First-principles data

Ti4Ru5Sn (#123) was studied in r2SCAN, where its unscreened plasma energy of free electrons equals 3.10 eV, its least unscreened plasma energy over polarisations equals 1.01 eV, its lowest plasmon equals 14.01 eV, its sunlight absorbed by an opaque piece equals 44 %, its daylight through a 10 nm film equals 12 % and its width of hyperbolic range equals 0.16 eV. Rh4PdPt4 (#139) was studied in r2SCAN, where its mean interband ε2 from 800 to 2500 nm equals 82. Within r²SCAN+U+rVV10, Cu4Ge3SiO12 (Pmm2) is found to have a mean Bader charge (Cu) of 1.27 e, a mean Bader charge (Ge) of 2.47 e, a mean Bader charge (Si) of 3.31 e and a mean Bader charge (O) of -1.32 e. C6H5Cl2N (#14) was studied in r²SCAN+rVV10 shifted to the HSE06 gap, where its refractive index at 589 nm (along b) equals 1.64, its refractive index at 589 nm (nearly perpendicular to the bc plane) equals 1.91 and its refractive index at 589 nm (at 3° from c) equals 2.08. Sc2Au7Zn12 (#147) was studied in r2SCAN, where its states at Fermi level with spin-orbit coupling equals 0.34 per eV per atom. C9H10N6O9Zn (#2) was studied in r²SCAN+rVV10, where its calculated least direct gap equals 3.49 eV. K3LuGe2O7 (P63/mmc) was studied in r²SCAN shifted to the HSE06 gap, where its refractive index at long wavelengths equals 1.65, its electronic permittivity equals 2.73, its refractive index at 589 nm equals 1.67, its birefringence at long wavelengths equals 0.001, its birefringence at 589 nm equals 0.002 and its Abbe number equals 47. LiIn2AsO6 (#146) was studied in r2SCAN, where its distance to the next valence band equals 0.00 eV. Sr6Co3ScO12 (#1) was studied in r²SCAN+U, where its elastic constant (C44) equals 83.0 GPa, its elastic constant (C55) equals 81.4 GPa, its elastic constant (C66) equals 78.7 GPa, its elastic constant (C14) equals 12.9 GPa, its elastic constant (C15) equals -2.1 GPa and its elastic constant (C16) equals -2.2 GPa. Within r2SCAN, BiPtO3 (P21/m) is found to have an electron density of states mass of 2.8 m_e, an effective density of conduction states at 300 K of 1.2e+20 per cm³, a distance to the next conduction band of 0.02 eV, a hole mass of 1.5 m_e, a hole density of states mass of 1.5 m_e and an effective density of valence states at 300 K of 4.4e+19 per cm³. PaMn2Si2C (P4/mmm) was studied in r2SCAN, where its resistivity times mean free path along worst axis equals 23.4 ×10⁻¹⁶ Ω m². Within r2SCAN, CaMgIn6 (#187) is found to have a colour CIELAB (L*) of 94, a colour CIELAB (a*) of 0.00, a colour CIELAB (b*) of 0.00 and a colour CIELAB (C*) of 0.00. Within r²SCAN+rVV10, CsSrCuBr4 (P21/m) is found to have an electrons per atom (filled shells, Cs 5p) of 6.0, a band centre from the valence band top (filled shells, Cs 5p) of -8.37 eV, an electrons per atom (filled shells, Cu 3d) of 9.9, a band centre from the valence band top (filled shells, Cu 3d) of -0.72 eV, an electrons per atom (filled shells, Br 4p) of 5.7 and a band centre from the valence band top (filled shells, Br 4p) of -3.18 eV. Within r2SCAN, ScMg3Pt4 (#51) is found to have a mean Bader charge (Sc) of 1.68 e, a mean Bader charge (Mg) of 1.62 e and a mean Bader charge (Pt) of -1.64 e. Within r²SCAN+rVV10, C15H17AgN2O2S (#2) is found to have an energy above hull of 203 meV/atom, a cohesive energy of 4.77 eV/atom and a density of 1.81 g/cm³. Within r²SCAN shifted to the HSE06 gap, Cs2Hg3F8 (#12) is found to have a refractive index at 589 nm (at 7° from a) of 1.56, a refractive index at 589 nm (nearly perpendicular to the ab plane) of 1.58 and a refractive index at 589 nm (along b) of 1.59. RbPO3 (#14) was studied in r2SCAN, where its bulk modulus equals 28 GPa. CrMoF6 (#148) was studied in r²SCAN+U, where its magnetic moment equals 0.00 μB/atom. KLiZnH4 (P63) was studied in HSE06, where its calculated band gap equals 5.57 eV. Ca6MgIn (#139) was studied in r2SCAN, where its bulk modulus equals 23 GPa. FeW3(PO4)6 (#1) was studied in r²SCAN+U, where its magnetic moment equals 0.06 μB/atom. Ba4PdCu3 (#25) was studied in r2SCAN, where its states at the Fermi level equals 0.75 per eV per atom. Within r²SCAN+rVV10, AuGeSb2 (#122) is found to have a wavelength (dip in reflectance) of 510 nm and a reflectance (dip in reflectance) of 37 %. Sr3Ag2Zn9 (#71) was studied in r2SCAN, where its colour CIELAB (L*) equals 85, its colour CIELAB (a*) equals 3, its colour CIELAB (b*) equals 2 and its colour CIELAB (C*) equals 3. ordered In0.5Al0.5Se (#8) was studied in r²SCAN+rVV10, where its electron density of states mass equals 2.1 m_e, its effective density of conduction states at 300 K equals 7.7e+19 per cm³, its distance to the next conduction band equals 0.49 eV, its hole mass equals 0.59 m_e, its hole density of states mass equals 0.66 m_e and its effective density of valence states at 300 K equals 1.3e+19 per cm³. Within r2SCAN, Mg3ZnO4 (Cm) is found to have an electron density of states mass of 0.33 m_e, an effective density of conduction states at 300 K of 4.8e+18 per cm³, a distance to the next conduction band of 4.07 eV, a hole mass of 2.8 m_e, a hole density of states mass of 5.0 m_e and an effective density of valence states at 300 K of 2.8e+20 per cm³. Within r²SCAN+U, Ba2ScWO6 (#12) is found to have a mean Bader charge (Ba) of 1.61 e, a mean Bader charge (Sc) of 2.02 e, a mean Bader charge (W) of 2.83 e and a mean Bader charge (O) of -1.34 e. Within r2SCAN, ThSiSe (#139) is found to have a field gradient Vzz (Th) of 8.97 ×10²¹ V/m², a field gradient's asymmetry (Th) of 0.00, a quadrupole coupling size (Th) of 674 MHz, a highest NQR line (Th) of 202 MHz, a field gradient Vzz (Si) of -8.05 ×10²¹ V/m² and a field gradient's asymmetry (Si) of 0.54. Y2Mn3Al (#166) was studied in r2SCAN, where its magnetic moment equals 0.00 μB/atom. Zn3InGa2 (#12) was studied in r2SCAN, where its nearest neighbours (Zn–Ga) equals 2.52 Å, its nearest neighbours (Zn–Zn) equals 2.52 Å and its nearest neighbours (Zn–In) equals 2.88 Å. Within r2SCAN, Ca3Ni7Ga2 (#166) is found to have a formation energy of -0.28 eV/atom. LaNiAs2 (Cmcm) was studied in r2SCAN, where its field gradient Vzz (La) equals 5.18 ×10²¹ V/m², its field gradient's asymmetry (La) equals 0.33, its quadrupole coupling size (La) equals 25.8 MHz, its highest NQR line (La) equals 5.46 MHz, its field gradient Vzz (Ni) equals 2.22 ×10²¹ V/m² and its field gradient's asymmetry (Ni) equals 0.35.